| compound | symmetry | method | remark | result |
|---|---|---|---|---|
| Cmcm TiSi2(021) on R-3m KDyS2(0001) | - | r2SCAN+rVV10 with HSE06 band edges | this method failed a lab check: a barrier's change between two metals on one substrate; 4f levels left out | Schottky barrier to the conduction band 2.91 eV; Schottky barrier to the valence band 0.251 eV |
| Fm-3m KH(100) on R-3m Bi2Te3(0001) | - | r2SCAN+rVV10 with HSE06 band edges | - | VBO (KH − Bi2Te3) 0.288 eV; CBO (KH − Bi2Te3) 4.53 eV |
| In(101) grown on AuZn(111) | - | r2SCAN+rVV10 | - | separation work 1.77 J m⁻²; closest atomic contact across the interface 2.76 Å; work function difference (In minus AuZn) -0.633 eV |
| cubic BaPuO3 | Pm-3m | r²SCAN | - | relative mass increase Δm/m_0 for the first Mg uptake step 1.4 % |